Calculated properties

VMnRuZn (F-43m), (110)-oriented surface, slab thickness = 6.2 Å | r2SCAN (remark: doubtful) | density of states N(E) averaged over approximately EF ± 0.2 eV: 0.683 states/eV per atom | spin polarization P close to the Fermi level: -24.41 % | largest on-site spin moment: 3.955 Bohr magnetons
CaZrF6 (Cmme), substitutional Sr on the Ca site (Sr_Ca), 1 out of 4 | HISS | calculated largest energy gap near the Fermi level: 9.790 eV | calculated HOMO-LUMO energy gap ΔEHL: 9.790 eV